Crystal  Method  Remark  Migration barrier of the pair of substitutional S and a vacancy on Cu sites (along [001]) [eV]  Migration barrier of the pair of substitutional S and a vacancy on Cu sites (along [2-30]) [eV]
S diffusion along the Σ13 (320)[001] symmetric tilt grain boundary in fcc Cu  DFT-r2SCAN  this method missed its lab check  0.66  1.27